C13H13AgN2O2S in P-1 by r2SCAN+rVV10 → mean net atomic charge of Ag from Bader analysis 0.55 e, mean net atomic charge of C from Bader analysis 0.08 e, mean net atomic charge of O from Bader analysis -1.40 e, mean net atomic charge of N from Bader analysis -1.38 e, mean net atomic charge of H from Bader analysis 0.06 e, mean net atomic charge of S from Bader analysis 3.17 e
Mg$_{2}$In$_{2}$Sn$_{3}$ in Cmmm, #65 by DFT (r2SCAN) → mean net atomic charge of Mg from Bader analysis 1.42 e, mean net atomic charge of In from Bader analysis -0.70 e, mean net atomic charge of Sn from Bader analysis -0.48 e
Sr$_{4}$InBi in Pmmn, #59 by DFT (r2SCAN) → mean net atomic charge of Sr from Bader analysis 1.20 e, mean net atomic charge of In from Bader analysis -2.68 e, mean net atomic charge of Bi from Bader analysis -2.13 e
Nb$_{2}$Co$_{5}$GaB$_{2}$ in P4/mbm, #127 by DFT (r2SCAN) → mean net atomic charge of Nb from Bader analysis 1.23 e, mean net atomic charge of Co from Bader analysis -0.29 e, mean net atomic charge of Ga from Bader analysis 0.15 e, mean net atomic charge of B from Bader analysis -0.58 e
Mg$_{2}$Fe$_{3}$Ge in P6$_{3}$/mmc, #194 by DFT (r2SCAN) → mean net atomic charge of Mg from Bader analysis 1.56 e, mean net atomic charge of Fe from Bader analysis -0.64 e, mean net atomic charge of Ge from Bader analysis -1.22 e
Ce$_{3}$NiSiS$_{7}$ in P6$_{3}$, #173 by DFT (r2SCAN) → mean net atomic charge of Ce from Bader analysis 1.90 e, mean net atomic charge of Ni from Bader analysis 0.35 e, mean net atomic charge of Si from Bader analysis 2.71 e, mean net atomic charge of S from Bader analysis -1.25 e
KPbInBr$_{6}$ in P-31c, #163 by r2SCAN+rVV10 → mean net atomic charge of K from Bader analysis 0.86 e, mean net atomic charge of Pb from Bader analysis 1.21 e, mean net atomic charge of In from Bader analysis 1.55 e, mean net atomic charge of Br from Bader analysis -0.60 e
Sc$_{2}$IrPtIn$_{4}$ in Amm2, #38 by DFT (r2SCAN) → mean net atomic charge of Sc from Bader analysis 1.59 e, mean net atomic charge of Ir from Bader analysis -1.76 e, mean net atomic charge of Pt from Bader analysis -1.74 e, mean net atomic charge of In from Bader analysis 0.08 e
Rb$_{2}$TiBr$_{2}$Cl$_{4}$ in I4/mmm, #139 by r2SCAN+rVV10 → mean net atomic charge of Rb from Bader analysis 0.88 e, mean net atomic charge of Ti from Bader analysis 2.06 e, mean net atomic charge of Br from Bader analysis -0.60 e, mean net atomic charge of Cl from Bader analysis -0.65 e
YCoIn$_{5}$ in P4/mmm, #123 by DFT (r2SCAN) → mean net atomic charge of Y from Bader analysis 1.47 e, mean net atomic charge of Co from Bader analysis -0.49 e, mean net atomic charge of In from Bader analysis -0.20 e
ThTl2I2Br4 in C2/m, #12 by r2SCAN+rVV10 → mean net atomic charge of Tl from Bader analysis 0.71 e, mean net atomic charge of Th from Bader analysis 2.37 e, mean net atomic charge of I from Bader analysis -0.59 e, mean net atomic charge of Br from Bader analysis -0.65 e
CsAg$_{2}$AuBr$_{8}$ in P-1, #2 by r2SCAN+rVV10 → mean net atomic charge of Cs from Bader analysis 0.88 e, mean net atomic charge of Ag from Bader analysis 0.50 e, mean net atomic charge of Au from Bader analysis 0.50 e, mean net atomic charge of Br from Bader analysis -0.30 e
Ag$_{4}$O$_{2}$N$_{2}$S in Pna2$_{1}$, #33 by DFT (r2SCAN) → mean net atomic charge of Ag from Bader analysis 0.52 e, mean net atomic charge of O from Bader analysis -1.39 e, mean net atomic charge of N from Bader analysis -1.41 e, mean net atomic charge of S from Bader analysis 3.54 e
Ba$_{2}$NiPt$_{3}$Sn$_{4}$ in P-4m2, #115 by DFT (r2SCAN) → mean net atomic charge of Ba from Bader analysis 1.30 e, mean net atomic charge of Ni from Bader analysis -0.34 e, mean net atomic charge of Pt from Bader analysis -1.28 e, mean net atomic charge of Sn from Bader analysis 0.39 e
Zr4Ti2Zn3C3 in C2/c by DFT (r2SCAN) → mean net atomic charge of Zr from Bader analysis 1.63 e, mean net atomic charge of Ti from Bader analysis 1.50 e, mean net atomic charge of Zn from Bader analysis -1.02 e, mean net atomic charge of C from Bader analysis -2.14 e
ULi2I6 in P-31c, #163 by r2SCAN+rVV10 → mean net atomic charge of Li from Bader analysis 0.91 e, mean net atomic charge of U from Bader analysis 2.00 e, mean net atomic charge of I from Bader analysis -0.64 e
VNi3Ir in Cm by DFT (r2SCAN) → mean net atomic charge of V from Bader analysis 1.23 e, mean net atomic charge of Ni from Bader analysis -0.11 e, mean net atomic charge of Ir from Bader analysis -0.91 e
AgAuSe$_{4}$ in P2/c, #13 by DFT (r2SCAN) → mean net atomic charge of Ag from Bader analysis 0.35 e, mean net atomic charge of Au from Bader analysis 0.15 e, mean net atomic charge of Se from Bader analysis -0.13 e
MgAg$_{3}$In in P2$_{1}$/c, #14 by DFT (r2SCAN) → mean net atomic charge of Mg from Bader analysis 1.55 e, mean net atomic charge of Ag from Bader analysis -0.52 e, mean net atomic charge of In from Bader analysis 0.02 e
Sc$_{3}$ZrSb$_{4}$ in Cmmm, #65 by r2SCAN+rVV10 → mean net atomic charge of Sc from Bader analysis 1.56 e, mean net atomic charge of Zr from Bader analysis 1.57 e, mean net atomic charge of Sb from Bader analysis -1.56 e
Y$_{2}$SnP in R-3m, #166 by r2SCAN+rVV10 → mean net atomic charge of Y from Bader analysis 1.70 e, mean net atomic charge of Sn from Bader analysis -1.44 e, mean net atomic charge of P from Bader analysis -1.96 e
Pt$_{5}$Ga in Cmmm, #65 by DFT (r2SCAN) → mean net atomic charge of Pt from Bader analysis -0.21 e, mean net atomic charge of Ga from Bader analysis 1.04 e
LaAl3O6 in C2/c by DFT (r2SCAN) → mean net atomic charge of La from Bader analysis 2.22 e, mean net atomic charge of Al from Bader analysis 2.56 e, mean net atomic charge of O from Bader analysis -1.65 e
Hf$_{3}$Pd$_{3}$Sb$_{4}$ in I-43d, #220 by DFT (r2SCAN) → mean net atomic charge of Hf from Bader analysis 1.72 e, mean net atomic charge of Pd from Bader analysis -1.18 e, mean net atomic charge of Sb from Bader analysis -0.41 e
Mo$_{2}$Rh$_{3}$Pt$_{3}$ in P-6m2, #187 by DFT (r2SCAN) → mean net atomic charge of Mo from Bader analysis 1.14 e, mean net atomic charge of Rh from Bader analysis -0.23 e, mean net atomic charge of Pt from Bader analysis -0.53 e
C11H14N2O4 in P21 by r2SCAN+rVV10 → mean net atomic charge of C from Bader analysis 0.33 e, mean net atomic charge of H from Bader analysis 0.21 e, mean net atomic charge of O from Bader analysis -1.24 e, mean net atomic charge of N from Bader analysis -0.81 e
Sr$_{4}$Ga$_{3}$Al in Pmm2, #25 by DFT (r2SCAN) → mean net atomic charge of Sr from Bader analysis 1.29 e, mean net atomic charge of Ga from Bader analysis -1.51 e, mean net atomic charge of Al from Bader analysis -0.62 e
sulvanite-type copper vanadium telluride in P-43m, #215 by r2SCAN+rVV10 → mean net atomic charge of Cu from Bader analysis 0.14 e, mean net atomic charge of V from Bader analysis 1.17 e, mean net atomic charge of Te from Bader analysis -0.40 e
NaCl$_{3}$ (sodium trichloride) in Pnma, #62 by DFT (r2SCAN) → mean net atomic charge of Na from Bader analysis 0.91 e, mean net atomic charge of Cl from Bader analysis -0.30 e
ScZnGa$_{2}$ in Cmcm, #63 by DFT (r2SCAN) → mean net atomic charge of Sc from Bader analysis 1.48 e, mean net atomic charge of Zn from Bader analysis -0.29 e, mean net atomic charge of Ga from Bader analysis -0.60 e
Bi4NbO8Br in Pbcn by DFT (r2SCAN) → mean net atomic charge of Bi from Bader analysis 1.94 e, mean net atomic charge of Nb from Bader analysis 2.86 e, mean net atomic charge of O from Bader analysis -1.24 e, mean net atomic charge of Br from Bader analysis -0.73 e
ZrMo$_{2}$Al$_{4}$ in I4/mmm, #139 by DFT (r2SCAN) → mean net atomic charge of Zr from Bader analysis 1.31 e, mean net atomic charge of Mo from Bader analysis -1.14 e, mean net atomic charge of Al from Bader analysis 0.24 e